Mg2SnZn2Te5 (I-4m2); PBEsol; energy of formation -0.44 eV/atom
Mg4Rh2NiAu (R-3m); r2SCAN; energy of formation -0.47 eV/atom
Pb3Sn2HgS6 (C2/m); PET-OMAD-S (machine-learned potential); energy of formation -0.43 eV/atom
Se7Sn3Te3Ti2 (P3m1); r2SCAN+rVV10; energy of formation -0.63 eV/atom
Cl6Cu2V (R3); rev-vdW-DF2; energy of formation -0.98 eV/atom
Hg6S4SeTe (P3m1); r2SCAN (remark: doubtful); energy of formation -0.18 eV/atom
HgIr3V2 (P4/mmm); PET-OMAD-S (machine-learned potential); energy of formation -0.26 eV/atom
Ge4Nb3Ti4 (Immm); r2SCAN; energy of formation -0.46 eV/atom
Au2La3Sn4 (C2/m); HSE06; energy of formation -0.86 eV/atom
CGe7Si2 (R3m); LDA (remark: doubtful: it includes the strain energy of another functional's geometry); energy of formation 0.29 eV/atom
Al2CuGeO5 (P3m1); BEEF-vdW (remark: doubtful: it includes the strain energy of another functional's geometry); energy of formation -1.76 eV/atom
BaGe2IrPt (I-4m2); optB88-vdW; energy of formation -0.67 eV/atom